With rVV10, we obtain for Hf2SnSe6 in C2/m a heat of formation of -0.9 eV per atom.

With LDA, we obtain for ZnAl in P4/nmm (remark: doubtful: it includes the strain energy of another functional's geometry) a heat of formation of 0.0 eV per atom.

With r2SCAN, we obtain for NiCu$_2$Zn$_3$ in P4/mmm a heat of formation of -0.1 eV per atom.

Calculations on CaSnCd$_2$O$_4$ in Pmm2 with MACE-MPA-0 (machine-learned potential) yield a heat of formation of -1.6 eV per atom.

With r2SCAN, we obtain for Ti2Os3RuSi2 in Pn-3m a heat of formation of -0.8 eV per atom.

Calculations on Pd$_9$GaSn$_2$ in P4/mmm with r2SCAN yield a heat of formation of -0.5 eV per atom.

With HSE06, we obtain for RbPt$_2$Se$_3$ in R-3m a heat of formation of -0.8 eV per atom.

With MACE-MPA-0 (machine-learned potential), we obtain for Ti$_6$Zn$_7$ in R-3m a heat of formation of -0.2 eV per atom.

Calculations on Ir$_8$Te$_5$S$_7$ in P1 with r2SCAN yield a heat of formation of -0.2 eV per atom.

With PET-OMAD-S (machine-learned potential), we obtain for TaAg3Pt5 in Imm2 a heat of formation of -0.2 eV per atom.

With vdW-DF-cx, we obtain for Mg$_4$CdHg$_5$Te$_{10}$ in C2 (remark: doubtful: it includes the strain energy of another functional's geometry) a heat of formation of -0.4 eV per atom.

With MS-B86bl, we obtain for Mg$_3$PtPd$_2$ in P4/mmm (remark: doubtful: it includes the strain energy of another functional's geometry) a heat of formation of -0.8 eV per atom.

Calculations on YNi$_2$In in P6$_3$/mmc with r²SCAN+rVV10 yield a heat of formation of -0.4 eV per atom.

With MACE-MPA-0 (machine-learned potential), we obtain for CoSBr in C2/m (remark: doubtful: it includes the strain energy of another functional's geometry) a heat of formation of -0.4 eV per atom.

Calculations on Ga$_6$PAs$_5$ in Cm with r2SCAN yield a heat of formation of -0.5 eV per atom.

Calculations on Zr$_2$Pt$_2$Te$_2$SSe$_5$ in Pm with r²SCAN+rVV10 yield a heat of formation of -0.9 eV per atom.